First-principles data

PBEsol on HSE06 geometries predicts that the Mg_Si defect in c-Si (charge 0, spin 1, about C3v symmetry, nucleus: Si with 4 Si at 2.34 to 2.36 Å, 5.78 Å from the atom with the most spin, mean of 3 alike) (remark: the isotropic part lacks core polarization) has a ²⁹Si a_iso of -1.79 MHz and an anisotropic ²⁹Si hyperfine constant b (A∥ = a + 2b) of -0.56 MHz.
HSE gives the F_i–v_Si complex in 4H-SiC (4H polytype, charge -1, spin 1, on the hexagonal site of Si, about Cs symmetry, nucleus: Si with 4 C at 1.82 to 1.90 Å, 1.82 Å from the atom with the most spin, mean of 4 alike) (remark: the isotropic part lacks core polarization) a ²⁹Si a_iso of 12.7 MHz and an anisotropic ²⁹Si hyperfine constant b (A∥ = a + 2b) of 0.26 MHz.
HSE predicts that the Ge_N defect in β-Si3N4 (charge -2, spin 1/2, on the N site with 3 Si at a mean 1.74 Å, about Cs symmetry, nucleus: Si with 4 N at 1.67 to 1.74 Å, 3.05 Å from the atom with the most spin, mean of 2 alike) (remark: this charge is never the stable one; the isotropic part lacks core polarization) has a ²⁹Si a_iso of -111 MHz and an anisotropic ²⁹Si hyperfine constant b (A∥ = a + 2b) of -5.94 MHz.
HSE gives the v_Si–v_Ge complex in zinc blende SiGe (an ordered alloy, charge -2, spin 1, about Cs symmetry, nucleus: Si with 4 Ge at 2.40 to 2.42 Å, 8.06 Å from the atom with the most spin, mean of 2 alike) (remark: the isotropic part lacks core polarization) a ²⁹Si a_iso of -6.34 MHz and an anisotropic ²⁹Si hyperfine constant b (A∥ = a + 2b) of -1.06 MHz.
PBEsol on HSE06 geometries gives C on O's site next to Mg on Si's site in alpha-quartz SiO2 [P3221] (charge -1, spin 1/2, about C1 symmetry, nucleus: Si with 3 O at 1.63 to 1.65 Å and 1 C at 1.79 Å, 1.79 Å from the atom with the most spin) (remark: the isotropic part lacks core polarization) a ²⁹Si a_iso of 39.5 MHz and an anisotropic ²⁹Si hyperfine constant b (A∥ = a + 2b) of -5.88 MHz.